First-principles data

At the hybrid DFT (HSE06) level, Pb substituting for In in Pt3In (C2/m) (1 in 8) shows a substitution energy of 1.30 eV. At the r²SCAN+D3(BJ)+SOC level, P-site Si (Si_P) (site 1 of 6) in InAlP2 (Pm) (site fraction 1/12) (remark: doubtful) shows a substitution energy of 2.24 eV. At the r²SCAN+D3(BJ)+SOC level, Cu-site Sb (Sb_Cu) in orthorhombic CZSiS (site fraction 1/8) (remark: doubtful: it includes the strain energy of another functional's geometry) shows a substitution energy of 3.46 eV. According to DFT (r2SCAN), Ge-site Bi (Bi_Ge) in Pd3PtGe2 (C2/c) (site fraction 1/8) has a substitution energy of 1.20 eV. At the vdW-DF2 level, Hf-site Zr (Zr_Hf) in Hf2InN (P63/mmc) (site fraction 1/16) (remark: doubtful: it includes the strain energy of another functional's geometry) shows a substitution energy of -0.24 eV. According to hybrid DFT (HSE06), Br-site Se (Se_Br) (site 1 of 2) in Tl2ReBr6 (C2/m) (site fraction 1/24) (remark: not the ground state; doubtful: it includes the strain energy of another functional's geometry) has a substitution energy of 1.52 eV. At the r²SCAN-L level, Pb-site Na (Na_Pb) (site 3 of 5) in Pb5SnS2Te4 (Pm) (site fraction 1/10) (remark: doubtful: it includes the strain energy of another functional's geometry) shows a substitution energy of -0.57 eV. According to DFT (r2SCAN), W substituting for Ta in Ta2Fe3Ni (R-3m) (1 in 8) (remark: doubtful: it includes the strain energy of another functional's geometry) has a substitution energy of 0.73 eV.